compound, symmetry, system, method, remark, contribution of {100} to the surface area of the equilibrium crystal shape (ECS) [%]
cubic Ge15P8SeTe3, Pm-3n, face: (1 0 0), r²SCAN+rVV10, with most of the surface rearranged, 11
Sc12AlSe16, I-43m, face: (1 0 0), r2SCAN, -, 100